{"compound": "Na2ScIrO6", "space_group": "I4/m, No. 87", "method": "r2SCAN", "absolute value of the spin moment μ_S at the Ir site (SOC included) [μB]": 0.45}
{"compound": "Pd5PtAg4", "space_group": "P4/mmm, No. 123", "method": "r2SCAN", "absolute value of the spin moment μ_S at the Pt site (SOC included) [μB]": 0.21, "total spin magnetization with SOC [μB per formula unit]": 0.59}
{"compound": "Mn2FeTaO6", "space_group": "R3", "method": "r2SCAN+U", "absolute value of the spin moment μ_S at the Mn site (SOC included) [μB]": 4.15, "absolute value of the spin moment μ_S at the Fe site (SOC included) [μB]": 3.94}
{"compound": "Rb5Pu2F12", "space_group": "C2/m, No. 12", "method": "r2SCAN", "absolute value of the spin moment μ_S at the Pu site (SOC included) [μB]": 3.83, "total spin magnetization with SOC [μB per formula unit]": 8.68}
{"compound": "YAcPuO6", "space_group": "P-31c, No. 163", "method": "r2SCAN+U", "absolute value of the spin moment μ_S at the Pu site (SOC included) [μB]": 1.97, "total spin magnetization with SOC [μB per formula unit]": 1.92}
{"compound": "YFe4Sb2", "space_group": "P42/mnm, No. 136", "method": "r2SCAN", "absolute value of the spin moment μ_S at the Fe site (SOC included) [μB]": 2.77, "total spin magnetization with SOC [μB per formula unit]": 10.52}
{"compound": "Na3LiCrSbO6", "space_group": "C2", "method": "r2SCAN+U", "absolute value of the spin moment μ_S at the Cr site (SOC included) [μB]": 2.47}
{"compound": "URu2Si2", "space_group": "I4/mmm, No. 139", "method": "r2SCAN", "absolute value of the spin moment μ_S at the U site (SOC included) [μB]": 2.08, "total spin magnetization with SOC [μB per formula unit]": 2.11}
{"compound": "Pb2MnReO6", "space_group": "C2/m", "method": "r2SCAN+U", "absolute value of the spin moment μ_S at the Mn site (SOC included) [μB]": 4.19, "absolute value of the spin moment μ_S at the Re site (SOC included) [μB]": 0.39, "total spin magnetization with SOC [μB per formula unit]": 4.03}
{"compound": "Co2Ni3Pt2", "space_group": "C2/m, No. 12", "method": "r2SCAN", "absolute value of the spin moment μ_S at the Co site (SOC included) [μB]": 2.09, "absolute value of the spin moment μ_S at the Ni site (SOC included) [μB]": 0.83, "absolute value of the spin moment μ_S at the Pt site (SOC included) [μB]": 0.37, "total spin magnetization with SOC [μB per formula unit]": 6.92}
{"compound": "TlAgPu2Cl8", "space_group": "P2/m, No. 10", "method": "r2SCAN+rVV10", "absolute value of the spin moment μ_S at the Pu site (SOC included) [μB]": 4.52}
{"compound": "Bi2NiCrO6", "space_group": "P21/c, No. 14", "method": "r2SCAN+U", "absolute value of the spin moment μ_S at the Ni site (SOC included) [μB]": 1.66, "absolute value of the spin moment μ_S at the Cr site (SOC included) [μB]": 2.18, "total spin magnetization with SOC [μB per formula unit]": 3.99}
{"compound": "HfFeP", "space_group": "Pnma, No. 62", "method": "r2SCAN", "absolute value of the spin moment μ_S at the Fe site (SOC included) [μB]": 2.13}
{"compound": "LiGdPt4", "space_group": "F-43m, No. 216", "method": "r2SCAN", "absolute value of the spin moment μ_S at the Gd site (SOC included) [μB]": 7.05, "total spin magnetization with SOC [μB per formula unit]": 7.21}
{"compound": "K4OsO4", "space_group": "C2/m, No. 12", "method": "r2SCAN", "absolute value of the spin moment μ_S at the Os site (SOC included) [μB]": 0.78}
{"compound": "Fe3Ir", "space_group": "I4/mmm", "method": "r2SCAN", "absolute value of the spin moment μ_S at the Fe site (SOC included) [μB]": 3.01, "absolute value of the spin moment μ_S at the Ir site (SOC included) [μB]": 0.70, "total spin magnetization with SOC [μB per formula unit]": 9.39}
{"compound": "Au2MnAl", "space_group": "P4/mmm, No. 123", "method": "r2SCAN", "absolute value of the spin moment μ_S at the Mn site (SOC included) [μB]": 4.08}
{"compound": "KCrSnO4", "space_group": "Pm, No. 6", "method": "r2SCAN+U", "absolute value of the spin moment μ_S at the Cr site (SOC included) [μB]": 2.48}
{"compound": "MgNiAu6", "space_group": "P4/mmm, No. 123", "method": "r2SCAN", "absolute value of the spin moment μ_S at the Ni site (SOC included) [μB]": 0.49, "total spin magnetization with SOC [μB per formula unit]": 0.50}
{"compound": "RbNp2F8", "space_group": "C2/m", "method": "r2SCAN", "absolute value of the spin moment μ_S at the Np site (SOC included) [μB]": 2.93, "total spin magnetization with SOC [μB per formula unit]": 6.74}
{"compound": "K5CmO5", "space_group": "C2/m, No. 12", "method": "r2SCAN", "abs(m_s) on Cm (SOC) [μB]": 4.85}
{"compound": "Pu2Rh3P", "space_group": "R-3m, No. 166", "method": "r2SCAN", "absolute value of the spin moment μ_S at the Pu site (SOC included) [μB]": 4.19}
{"compound": "V6Mn5Ir", "space_group": "Immm, No. 71", "method": "r2SCAN", "absolute value of the spin moment μ_S at the Mn site (SOC included) [μB]": 2.91, "absolute value of the spin moment μ_S at the Ir site (SOC included) [μB]": 0.44, "total spin magnetization with SOC [μB per formula unit]": 1.19}
{"compound": "HfMnPt2", "space_group": "P4/mmm", "method": "r2SCAN", "absolute value of the spin moment μ_S at the Mn site (SOC included) [μB]": 3.83}